Simulation summary

Within DFT (PBEsol), S transport along the Σ7 symmetric tilt grain boundary of fcc Rh (boundary plane (321), tilt axis [-111]) (remark: the same calculation in r2SCAN missed its lab check) is found to have an energy of the segregated solute minus that at its most stable site in bulk Rh of -1.66 eV.